DFT results

Calculations on BaCa2Mg (P4mm) with r2SCAN yield an average net Bader charge per Ba atom of 0.78 e, an average net Bader charge per Ca atom of 0.44 e and an average net Bader charge per Mg atom of -1.66 e.

With r2SCAN, we obtain for Hf3RuN (Cmcm) an average net Bader charge per Hf atom of 1.45 e, an average net Bader charge per Ru atom of -2.38 e and an average net Bader charge per N atom of -1.96 e.